Simulation summary

tetragonal dimanganese antimonide; rev-vdW-DF2; magnetization M 0.47 μB/atom; vs measured: saturation moment per atom 0.627 μB (tetragonal)
Fe2YbO4 (space group R-3m); PBE+U; magnetization M 0.06 μB/atom
rhombohedral titanium trifluoride (space group R-3c); optB86b-vdW; magnetization M 0.25 μB/atom
CdI2-type cobalt(II) bromide; rVV10 (remark: in its own antiferromagnetic order); magnetization M 0.00 μB/atom